formula  system  functional  remark  result
one HF molecule on free-standing monolayer h-BN with a 13-atom hole (the three rings about one B) whose 9 rim atoms each carry one H  -  RPBE-D3(0) on r2SCAN+rVV10 geometries  r2SCAN+rVV10 missed its lab check on the few such cases measured; partly strain, at r2SCAN+rVV10's lattice constant; only a gas that has settled in a well meets a barrier  potential energy at the permeation saddle point relative to infinite gas–sheet separation -0.239 eV
chlorine substituting for oxygen in amorphous InGaZnO₄ with a low density of 5.53 g/cm³  oxygen site, original nearest neighbors: Ga 1.87 Å, In 2.11 Å, In 2.24 Å, In 2.42 Å  HISS  a learned potential made the glass; not checked against measurements; one site in one model; includes a lasting rearrangement of the glass  Fermi level, counted upwards from the conduction band minimum, at which the ion takes two electrons and parts into a neutral O vacancy and a distant ion (charge +1) -0.06 eV